Computed values

| formula | space group | functional | remark | maximum zone-center phonon frequency (no LO-TO splitting) [cm-1] |
|---|---|---|---|---|
| tetragonal ZnSr$_{2}$N$_{2}$ | I4/mmm | GGA-PBE | without LO-TO splitting | 635 |